First-principles data

compound; case; theory; remark; result
clean (100)-oriented TiN surface; "reaction [C6H6N]* + Mo(CO)6 → [C6H6N]Mo(CO)5* + CO at a full inhibitor layer of aniline (bound by aniline → C6H6N* + ½ H2; 4.5 per nm²), 1.78 nm² cell, gas at 10 Pa"; transition-state theory on rev-vdW-DF2//r2SCAN+rVV10; "not checked against measurements; from a constrained structure, not a true saddle; the final products' energy is unknown; with estimated vibrations"; "log10(net TOF / s⁻¹) at 150 °C, without competing reactions -64.3; log10(net TOF / s⁻¹) at 250 °C, without competing reactions -52.4; log10(net TOF / s⁻¹) at 350 °C, without competing reactions -44.2"
bare Cu(111) surface; "reaction [C4H9S]* + SiH2(NEt2)2 → NEt2* + [C4H9S]SiH2(NEt2) (SiH2(NEt2)2 = bis(diethylamino)silane) at a full inhibitor layer of butanethiol (bound by BuSH → C4H9S* + ½ H2; 6.1 per nm²), less one molecule per cell,, 1.48 nm² cell, gas at 10 Pa"; transition-state theory on rev-vdW-DF2//r2SCAN+rVV10; "not checked against measurements; from a constrained structure, not a true saddle; the final products' energy is unknown; with estimated vibrations"; "log10(net TOF / s⁻¹) at 150 °C, without competing reactions -43.2; log10(net TOF / s⁻¹) at 250 °C, without competing reactions -35.5; log10(net TOF / s⁻¹) at 350 °C, without competing reactions -30.2"
amorphous HfO2 surface bearing 6.7 OH groups per nm²; "reaction O-H* + HfCp(OMe)3 → O-Hf(OMe)3* + CpH (HfCp(OMe)3 = (cyclopentadienyl)trimethoxohafnium) at a full inhibitor layer of butanethiol (bound by BuSH + OH* → C4H9S* + H2O; 3.3 per nm²), 1.19 nm² cell, gas at 10 Pa"; transition-state theory on optB88-vdW//r2SCAN+rVV10; "not checked against measurements; one patch of a glass that a learned potential made; with estimated vibrations"; "log10(net TOF / s⁻¹) at 150 °C, without competing reactions -11.9; log10(net TOF / s⁻¹) at 250 °C, without competing reactions -11.0; log10(net TOF / s⁻¹) at 350 °C, without competing reactions -10.4"
bare W(110) surface; "reaction MoF6 → MoF5* + F* at a full inhibitor layer of aniline (bound by aniline → C6H6N* + ½ H2; 2.7 per nm²), less one molecule per cell,, 1.48 nm² cell, gas at 10 Pa"; transition-state theory on r2SCAN+rVV10; "not checked against measurements; an unconfirmed saddle; the product can fall back, so it assumes a further step that takes 1 s; with estimated vibrations"; "log10(net TOF / s⁻¹) at 250 °C, without competing reactions 0.2; log10(net TOF / s⁻¹) at 400 °C, without competing reactions 0.2; log10(net TOF / s⁻¹) at 550 °C, without competing reactions 0.1"
amorphous SiO2 surface bearing 4.1 OH groups per nm²; "reaction O-H* + Ru(acac)2(CO)2 → O-Ru(acac)(CO)2* + Hacac (Ru(acac)2(CO)2 = bis(acetylacetonato)dicarbonylruthenium) at a full inhibitor layer of bis(dimethylamino)dimethylsilane (bound by SiMe2(NMe2)2 + H* → SiC4H12N* + C2H7N; 2.1 per nm²), 1.45 nm² cell, gas at 10 Pa"; transition-state theory on HSE06-D3(BJ)//r2SCAN+rVV10; "not checked against measurements; from a constrained structure, not a true saddle; one patch of a glass that a learned potential made; the slab has a lower form; the top may be a constrained point on the way into the layer; with estimated vibrations"; "log10(net TOF / s⁻¹) at 150 °C, without competing reactions -20.5; log10(net TOF / s⁻¹) at 250 °C, without competing reactions -17.3; log10(net TOF / s⁻¹) at 350 °C, without competing reactions -15.2"
bare Ru(0001) surface; "reaction [C5H7O2]* + Ru(cymene)(chd) → [C5H7O2]Ru(cymene)* + chd (Ru(cymene)(chd) = (1,3-cyclohexadiene)(p-cymene)ruthenium) at a full inhibitor layer of acetylacetone (enol) (bound by Hacac → C5H7O2* + ½ H2; 2.5 per nm²), 1.57 nm² cell, gas at 10 Pa"; transition-state theory on rev-vdW-DF2//r2SCAN+rVV10; "not checked against measurements; from a constrained structure, not a true saddle; other bonds change too; the products lie above the transition state; with estimated vibrations"; "log10(net TOF / s⁻¹) at 150 °C, without competing reactions -25.2; log10(net TOF / s⁻¹) at 250 °C, without competing reactions -20.0; log10(net TOF / s⁻¹) at 350 °C, without competing reactions -16.6"